Simulation summary

We ran PBEsol on carbon impurity at the CSL Σ5 (210)[001] symmetric tilt boundary in fcc silver (one solute atom per 0.75 nm²) (remark: the same calculation in r2SCAN missed its lab check) and found that its segregation energy from an interstitial site in bulk Ag (negative if bound) (most stable site) is -0.44 eV.